Formula	Theory	Calculated smallest direct gap [eV]
full-Heusler Ba2AuSb	TM	0.941